Task: estimate the r2SCAN+rVV10 result for a Si atom (bonded to O and 3 C) of intact adsorbed SiMe3(OEt) on a-HfO2 (6.7 OH/nm²) (at a coverage of 0.84/nm²) (remark: one small patch, and a learned potential made the glass).
Answer: bonded Si–O distance 1.70 Å, minimum bond distance r_min(Si–C) 1.86 Å, length of the longest silicon–carbon bond 1.87 Å and vertical position with respect to the top non-H surface atom prior to adsorption 0.0 Å

Q: What does r2SCAN+rVV10 give for a surface Si atom (bonded to O and 2 Si, and to C of the adsorbate; 1.4 Å below the adsorbate-free surface's top heavy atom) beside reacted CO (inserted into a surface Si-Si bond) on Si(100)-(2×1), with one OH and one H on each dimer, and every OH on the same side of the row (coverage 0.85 per nm²) (remark: other products may be lower)?
A: The bonded Si–O distance is 1.65 Å, the min. Si-Si bond distance is 2.35 Å, the largest bonded Si–Si distance is 2.36 Å and the r(Si_surf–C_ads) is 1.95 Å.

Q: What does r2SCAN+rVV10 give for a Si atom (in C5H13O2Si; bonded to 2 O and C, and to O of the surface) of the adsorbed product of the step O-H* + Si(nPr)(OMe)3 → O-Si(nPr)(OMe)2* + MeOH on a-SiO2 (4.1 OH/nm²) (at a coverage of 0.69/nm²) (remark: one small patch, and a learned potential made the glass; the surface is metastable, as it has a lower form; the product may have lower forms)?
A: The bonded Si–O distance is 1.64 Å, the bonded Si–C distance is 1.84 Å, the Si(adsorbate)-O(surface) bond distance is 1.62 Å and the vertical position with respect to the top non-H surface atom prior to adsorption is 0.8 Å.